Formula & Symmetry & Case & Method & Remark & Isotropic ²⁹Si hyperfine coupling a [MHz] & Axial ²⁹Si hyperfine coupling b (A∥ = a + 2b) [MHz] \\
\hline
4H-SiC & P63mc & vacancy of Si next to interstitial H, 4H polytype, charge 0, spin 3/2, on the hexagonal site of Si, about C3v symmetry, nucleus: Si with 4 C at 1.88 to 1.89 Å, 4.61 Å from the atom with the most spin, mean of 3 alike & DD-PBE0 on HSE06 geometries & a state with opposed spins is lower; not HSE06's ground state; the isotropic part lacks core polarization & -1.84 & -0.47 \\